DFT results

Compound, Symmetry, System, Theory, Remark, m_e* [m_0], measured
B4SbP3, P-43m, +1% biaxial strain in the (110) plane, PBE+D3(BJ), -, 0.30, -
ordered Cd0.5Zn0.5S, P3m1, "+4.5% biaxial strain in the (0001) plane, other dimensions held", DFT-PBEsol, -, 0.11, -
SnZrHf2O8, Pm, -, DFT-PBEsol, -, 0.55, -
ordered W0.5Mo0.5Se1.25Te0.75, P3m1, -, GLLB-SC, -, 0.66, -
rhombohedral Al4C3, -, +3.6% biaxial strain in the (11-20) plane, DFT-PBE, doubtful, 0.32, -
AlBiLuScO6, R3, -, DFT-r2SCAN, -, 1.13, -
GeSi2N4, P2_1/m, -, DFT-PBEsol, -, 0.42, -
Sc3InO6, Cm, -, RPBE, -, 0.74, -
SnSi5C6, P3m1, +1.5% biaxial strain in the (0001) plane, PBE+D3, -, 0.39, -
Cd2PbSe3, I-4m2, -, MS2, -, 0.27, -
GeBi4Te7, P-3m1, at 2 GPa, rev-vdW-DF2, -, 0.10, "GeBi4Te7 (P-3m1): electron mass = 0.27 m_e (298 K, conductivity mass, strongly degenerate n-type, plasma-edge reflectivity)"
Li2TaNbSe6, R3, -, DFT-PBEsol, -, 0.38, -